| compound | space group | case | theory | remark | result |
|---|---|---|---|---|---|
| Nb3Ir | Pm-3n | cobalt substituting for iridium, 1 of 8 replaced | HSE | - | density of states within about 0.4 eV of the Fermi level 0.516 states/eV per atom |
| (101)-oriented Sc8InS4 surface | I4/m | 10.3 Å thick layer | MVS | - | work function 3.33 eV |
| (100)-oriented Pt3Ni7 surface | C2/m | 12.8 Å thick layer | r²SCAN | - | density of states within about 0.2 eV of the Fermi level 0.946 states/eV per atom; spin polarisation near the Fermi level -70.00 %; largest spin moment on one atom 1.040 μB |
| (100)-oriented PtAl3 surface | Pnma | 10.2 Å thick layer | mBEEF | doubtful: it includes the strain energy of another functional's geometry | surface energy 1.67 J/m2 |